Calculated properties

At the r2SCAN level, Ruddlesden-Popper strontium orthotitanate (-3% biaxial strain in the (001) plane) (remark: doubtful) shows an average electron effective mass of 0.60 m0.
According to PBE, GaAlN2 (space group R3m) has an average electron effective mass of 0.23 m0.
At the PBE level, CdBeSSe (space group P3m1) shows an average electron effective mass of 0.16 m0.
At the LDA level, rock-salt CaTe (space group Fm-3m) (at 0.5 GPa) shows an average electron effective mass of 0.29 m0.